Calculated properties

Formula & Symmetry & Case & Theory & Remark & Substitution energy E$_{sub}$ [eV] \\
\hline
intermetallic Mg$_5$Ag$_6$Al & C2/m & $\mathrm{Mn_{Mg}}$ center (site 3 of 3), 1 in 10 & DFT (PBEsol) & - & 1.41 \\
intermetallic Ni$_2$In$_3$ & P$\bar{3}$m1 & $\mathrm{Nb_{Ni}}$ center, 1 in 12 & DFT (PBEsol) & doubtful & 1.96 \\